| formula | space group | system | functional | remark | result |
|---|---|---|---|---|---|
| alpha-quartz SiO2 | P3221 | As on Si's site next to Zr on Si's site | HSE06 | the host may rearrange around As_Si–Zr_Si(-1) | E(+1/-1) - E_VBM 4.02 eV; E_CBM - E(+1/-1) 3.76 eV |
| Al2IrO6 | P42/mnm | (001)-oriented surface, AlO2-terminated, with IrO2 beneath | r2SCAN | - | vertical relaxation of surface aluminum (negative towards the centre of the slab) -0.33 Å; vertical relaxation of surface oxygen (negative towards the centre of the slab) -0.05 Å |